Simulation summary

We ran PBE on Ir2O8RuW [Cmmm] ((100) in-plane biaxial strain of -2%) and found that its volume is 10.8 Å3/atom.